Calculated properties

Crystal & Symmetry & System & Method & Remark & Result \\
\hline
In-Ga-Zn oxide (amorphous, 5:1:3 metal atomic ratio) & - & O atom (bonded to 3 In and 1 Zn at 2.05 to 2.40 Å), quenched structure 5, no defects & DFT (r2SCAN) & such values missed their lab check; a learned potential made the glass; the sign means little, as η is near 1 & NQCC C_Q for ¹⁷O 1.87 MHz; asymmetry η$_{Q}$ of the quadrupole coupling tensor 0.91 \\
reaction Rh(acac)(cod)* + O* → Rh(cod)* + CH3C(O)2CHC(CH3)O* on Rh(211) & - & acac: acetylacetonate, cod: 1,5-cyclooctadiene & harmonic transition-state theory on r²SCAN+rVV10//rev-vdW-DF2 & the same calculation in rev-vdW-DF2 missed its lab check on barriers; the path may rise further; a lower path, on which other bonds change too, may exist; the barrier may be far too high, as the path may not begin at the reactant's lowest pose; only an estimate, as no saddle converged; the slab's lower magnetic state isn't used & log10(k$_{f}$/s⁻¹) at 200 °C, per site at unit coverages -8.9; log10(k$_{f}$/s⁻¹) at 300 °C, per site at unit coverages -5.3; log10(k$_{f}$/s⁻¹) at 400 °C, per site at unit coverages -2.8; log10 k$_{b}$ (s⁻¹ per site, unit coverages) at 300 °C -4.8 \\
*Al(C$_{2}$H$_{5}$)$_{2}$I → *Al(C$_{2}$H$_{5}$)I + *C$_{2}$H$_{5}$ on the Al-terminated (110) facet of Al$_{3}$Ta & - & - & harmonic transition-state theory on RPBE//rev-vdW-DF2 & no saddle was found on the path & log10 of the reaction probability per incident gas molecule at 300 °C -1.0 \\
zinc-blende ZnS & - & $\mathrm{Al_{Zn}}$–$\mathrm{V_{Zn}}$ complex, charge -1, atom: S with 1 Al at 2.21 Å and 2 Zn at 2.31 Å, 2.2 Å from the defect & r²SCAN ΔSCF & such values missed their lab check, which had only other elements & S 2p binding energy shift with respect to the pristine bulk -0.69 eV; S 2p initial-state CLS vs. defect-free bulk -0.84 eV; screening contribution to the S 2p binding-energy shift with respect to the pristine crystal 0.15 eV \\
gallium mononitride & - & $\mathrm{Mn_{Ga}}$–$\mathrm{N_{i}}$ complex, charge -1, spin 2, about Cs symmetry, nucleus: Ga with 5 N at 1.93 to 2.03 Å, 3.16 Å from the atom with the most spin & r²SCAN on HSE06 geometries & the isotropic part lacks core polarization; in a test radical the isotropic part was over 25% off the all-electron value & ⁶⁹Ga isotropic hyperfine coupling 23.6 MHz; b(⁶⁹Ga) (axial hf term, A∥ = a + 2b) 1.34 MHz \\
trigonal yttrium oxide fluoride & - & $\mathrm{Re_{Y}}$ & hybrid DFT (HSE06) & - & ZPL position for hole capture by a center of charge +1 3.79 eV; Franck-Condon shift d$_{FC}$ for capture of a hole by a center of charge +1 1.75 eV; average vibrational quantum for hole capture by a center of charge +1 64 meV; S (Huang–Rhys, lower bound) for h⁺ capture at q = +1 27.4; classical barrier ΔE$_{b}$ for non-radiative hole capture in the +1 charge state 0.60 eV; emission peak energy for radiative hole capture in charge state +1 2.04 eV \\
a 4-atom Mn cluster on monolayer MoTe2 & - & lowest form found, unreacted with the surface & rev-vdW-DF2 & the same calculation in r2SCAN+rVV10 missed its lab check; an atom lies within the surface; includes the cost of raising sunken adatoms to the surface; rests on an intact structure that is metastable against reacting with the surface & energy per atom to break the cluster up completely into isolated adatoms on the surface -1.22 eV; dissociation energy for loss of one atom as an isolated adatom -1.81 eV \\
layered hexagonal GaN co-doped with 8.33 cat% Zn and 8.33 cat% Hf, held flat & - & wz (0001) in-plane lattice, ε$_{∥}$ = +2%, 1 SQS, Ga$_{40}$Zn$_{4}$Hf$_{4}$N$_{48}$ & HSE06 on r²SCAN+rVV10 geometries & not checked against measurements & valence band maximum relative to that of the wurtzite film, aligned at the anions 0.36 eV; conduction band minimum relative to that of the wurtzite film, aligned at the anions 0.24 eV \\
reaction AlH(hfac)* → Al(hfac)* + H* on Al/Cu-terminated η2-CuAl(001) (axes b < c < a) & - & hfac: hexafluoroacetylacetonate & harmonic transition-state theory on optB88-vdW//rev-vdW-DF2 & the same calculation in rev-vdW-DF2 missed its lab check on barriers & log10 of the forward rate coefficient in s⁻¹ at 200 °C 0.5; log10 of the forward rate coefficient in s⁻¹ at 300 °C 2.8; log10 of the forward rate coefficient in s⁻¹ at 400 °C 4.4; log10 k$_{b}$ (s⁻¹ per site, unit coverages) at 300 °C 7.0 \\
wurtzite AlN & P63mc & interstitial N next to interstitial N, charge 0, C1 symmetry, local vibrational mode: the 3rd highest of 3 & PBEsol at r²SCAN's lattice & - & harmonic wavenumber 1031 cm-1 \\
HF attack on a Ge(OGeH$_{3}$)$_{2}$(OH)-OGeH$_{3}$ cluster representing GeO$_{2}$ with Ge–O bond rupture in aqueous medium & - & with 3 extra explicit water molecules and 1 M etchant, via an associative route & ωB97M-V/C-PCM//B3LYP-D4 & this method missed its lab check; the change with temperature is unreliable & log10(k$_{Eyring}$/s⁻¹) per bond at 80 °C with 1 mol/L etchant 5.4 \\
pseudomorphic Si$_{0.75}$Ge$_{0.25}$/Si(001) & - & Si atom (bonded to 3 Si at 2.35 to 2.50 Å; 2.0 Å from the defect's centre; 7.6 Å into the Si0.75Ge0.25 from the other interface) at a Si vacancy (charge -1; spin moment 1 μB; 7.6 Å into the Si0.75Ge0.25 from the interface) in a stack & hybrid DFT (HSE06) & one small model of the interface & IAO-derived net atomic charge q(Si) in the ground state 0.00 e \\
Re & P63/mmc & in tension along [0001], other stresses relaxed & DFT (r2SCAN) & in r2SCAN the structure is unstable, or nearly so, even before it's strained & lateral strain in the [2$\bar{1}$$\bar{1}$0] direction at 15% elongation -2.6 %; lateral strain in the [2$\bar{1}$$\bar{1}$0] direction at 17.5% elongation -2.9 %; lateral strain in the [2$\bar{1}$$\bar{1}$0] direction at 20% elongation -3.2 %; lateral strain in the [2$\bar{1}$$\bar{1}$0] direction at 22.5% elongation -3.5 %; lateral strain in the [2$\bar{1}$$\bar{1}$0] direction at 25% elongation -3.8 % \\
(101)-oriented α-cristobalite SiO$_{2}$ with 4.9 × 10¹⁴ surface OCH$_{3}$ groups/cm² & - & surface O atom (bonded to H and Si; donating an H bond to N; 1.2 Å below the adsorbate-free surface's top heavy atom) beside reacted NH3 (split into CH5N (with CH3 from the slab, with no bond to the surface) and H (on O)), adsorbate coverage of 0.61 per nm² & r²SCAN ΔSCF on r²SCAN+rVV10 geometries & its lab check passed, but had no case like this; other products may be lower & O 1s BE (vs. E$_{vac}$ of the adsorbate-free surface, one-point calibration to experiment) 536.04 eV; O 1s binding energy shift relative to the substrate peak -0.81 eV; initial-state component of the O 1s binding energy shift with respect to the substrate line -0.95 eV; ΔBE_final(O 1s) vs. substrate peak 0.14 eV \\
clean (101) facet of anatase TiO$_{2}$ & - & reaction SiH3* → SiH2* + H* (further dissociation; following SiH3(NiPr2) → SiH3* + NiPr2*; the grafted Si is bonded to one O of the surface), 1.16 nm² slab cell & transition-state theory on r²SCAN+rVV10 & not checked against measurements & log10 of the rate constant in s⁻¹ at 100 °C -0.1; log10 of the rate constant in s⁻¹ at 200 °C 2.5; log10 of the rate constant in s⁻¹ at 300 °C 4.3; log10 of the rate constant in s⁻¹ at 400 °C 5.5 \\
amorphous In-Ga-Zn oxide (In:Ga:Zn = 1:2:1) & - & O atom (bonded to 1 Ga and 2 Zn at 1.82 to 1.93 Å) (the higher in coupling of 2 such), defect-free, quenched sample 6 & DFT (r2SCAN) & such values missed their lab check; a learned potential made the glass & NQCC C_Q for ¹⁷O 5.80 MHz; asymmetry η$_{Q}$ of the quadrupole coupling tensor 0.28 \\